Simulation summary

(101)-oriented alpha-cristobalite SiO$_2$ with 4.9 Q3 Si-OH surface sites per nm², band of the rock of CH3 bonded to C (mixed with the antisymmetric Hf-O stretch of O bonded to C and Hf; the 4th highest in wavenumber of 5 such; one mode per cell) at the reacting site after the step O-H* + Hf(OiPr)4 → O-Hf(OiPr)3* + iPrOH, 1.6 nm² cell by r2SCAN+rVV10 (remark: not checked against measurements; the product may have lower forms) → per-cell infrared absorption intensity for light polarized normal to the surface 5.8 km/mol
fluorinated wurtzite ZnO (10$\bar{1}$0) surface with an F coverage of 11.9 nm⁻², ligand transfer F* + HfCl4 → Cl* + HfFCl3, which hands Cl to a top Zn atom (originally bonded to 4 F and 1 O), 1.34 nm² cell by HSE06-D3(BJ)//r2SCAN+rVV10 (remark: not checked against measurements; the surface is metastable, as it has a lower form) → lowest bound-state energy found, referenced to the separated reactants -2.59 eV, ΔE$_{rxn}$ from the most strongly bound state found to the separated products 1.82 eV
Zn2SnO4 (P4122) with Ta on 25% of the Sn sites (3.1×10²¹ cm⁻³), periodic array of neutral dopants, at the undoped r2SCAN lattice, no spin-orbit coupling by HSE06 on r2SCAN geometries (remark: not checked against measurements) → center of gravity of the tantalum d level in the conduction band referenced to the valence band maximum 5.72 eV, Ta d-band minimum in the conduction band (relative to E$_V$) 5.24 eV, upper edge of the Ta d level in the conduction band relative to the VBM 6.09 eV, filling factor of the Ta d level inside the conduction band (CB) 0.0 %, degree of localisation on Ta of the Ta d level in the conduction band 63 %
thallium-doped 4H-SiC (P6_3mc) with [Tl_Si] = 7.6×10²⁰ cm⁻³ (1.56% of that sublattice), periodic array of neutral dopants, site beside 4 C (hexagonal), at the undoped r2SCAN lattice, site symmetry 3m, no spin-orbit coupling by r²SCAN (remark: not checked against measurements; another form is close in energy, and other methods may prefer it; its carriers are neither clearly free nor bound; the valence band edge is ill-defined) → shift due to doping of the lowest-energy majority-spin level arising from the splitting of the valence band maximum (VBM) -0.208 eV, spectral weight of the lowest level of the split valence band edge (majority spin) 37 %, ΔE$_{VBM}$ (doped − undoped, 2nd-lowest sublevel, maj. spin) 0.132 eV, spectral weight of the second-lowest majority-spin level derived from the valence-band edge 59 %
a-In-Ga-O (cation ratio In:Ga = 1:2), O atom (bonded to 1 In and 2 Ga; 3.10 Å from the defect) at interstitial H (charge +1; as a hydroxyl; nearest metals Ga at 2.4 Å, Ga at 2.5 Å, In at 2.5 Å, Ga at 2.6 Å and In at 2.8 Å) by r²SCAN (remark: such values missed their lab check; a learned potential made the glass; the sign means little, as η is near 1) → ¹⁷O quadrupole coupling C_Q (eQV_zz/h) -4.82 MHz, EFG asymmetry parameter η 0.94
rearranged form of amorphous Si3N4 with NH2 and NH, after adsorbing 6.9 HF per nm², removal of one surface atom as SiF4(g), 1.16 nm² cell by RPBE//r2SCAN+rVV10 (remark: not checked against measurements; a rebuilt layer, which a real surface needn't reach; an upper bound; one patch of a glass that a learned potential made; the starting surface has a lower form) → energy required for removal at the least strongly held site found, any ligands being taken from the surface 4.19 eV
pre-reaction complex of the gas-phase ligand exchange WCl$_5$ + Ga(CH$_3$)$_3$ → W(CH$_3$)Cl$_4$ + Ga(CH$_3$)$_2$Cl, doublet by ωB97X-D3(BJ) → d(Ga–Cl) for the bond formed by the reaction 2.73 Å, Mayer bond order of the new Ga–Cl bond made by the reaction 0.15
interstitial P in the Cu(100) subsurface, 1.7 P atoms/nm², most stable site 2.15 to 4.3 Å deep by rev-vdW-DF2 (remark: this method missed its lab check on pure metals) → incorporation energy of P with μ_P = E(PH$_3$) − 3/2 E(H$_2$) (gas-phase molecules, negative when exothermic) 1.87 eV, E − E(P on surface) 3.01 eV